{"compound": "indium hafnium oxide In4Hf3O12", "space_group": "P1", "method": "DFT (PBEsol)", "electron effective mass [electron masses]": 0.32}
{"compound": "Bi3AsSe3O4", "space_group": "Amm2", "method": "PBEsol+D3(BJ)", "remark": "doubtful", "electron effective mass [electron masses]": 0.37}
{"compound": "SrPb2F6", "space_group": "Immm", "method": "DFT (PBEsol)", "electron effective mass [electron masses]": 0.76}
{"compound": "BiGa2Mg4SbN8", "space_group": "Pm", "method": "optB88-vdW", "electron effective mass [electron masses]": 0.11}
{"compound": "K6O2Se", "space_group": "P-31m", "method": "HISS+SOC", "electron effective mass [electron masses]": 0.44}
{"compound": "actinium lanthanum sulfide AcLaS4", "space_group": "Cm", "method": "DFT (r2SCAN)", "electron effective mass [electron masses]": 0.62}
{"compound": "cesium zinc iodide CsZnI3", "space_group": "C2/m", "method": "MS0", "remark": "doubtful", "electron effective mass [electron masses]": 0.89}
{"compound": "ordered BiSbS0.5Te2.5", "space_group": "Cm", "system": "two-dimensional crystal, 1 layer", "method": "DFT (LDA)", "electron effective mass [electron masses]": 0.10}
{"compound": "barium lanthanum oxide Ba3La4O9", "space_group": "R3", "method": "DFT (r2SCAN)", "electron effective mass [electron masses]": 0.65}
{"compound": "francium platinum hydride Fr2PtH2", "space_group": "I4/mmm", "method": "DFT (PBEsol)", "electron effective mass [electron masses]": 0.31}
{"compound": "ordered Ba0.75Sr0.25O2", "space_group": "Immm", "method": "DFT (PBEsol)", "electron effective mass [electron masses]": 0.60}
{"compound": "Te2As2S", "space_group": "R-3m", "method": "r2SCAN+D3(BJ)", "electron effective mass [electron masses]": 0.11}